When CoRhTi4 [P4/mmm] is calculated with SOGGA, the N(E) within ~0.2 eV of E_F is 0.684 states/eV per atom.
We ran LDA on Cs2NaTiCl6 [Fm-3m] (remark: doubtful: the average over energy may be far from the value at the Fermi level itself, and can even change the other way) and found that its N(E) within ~0.2 eV of E_F is 0.759 states/eV per atom.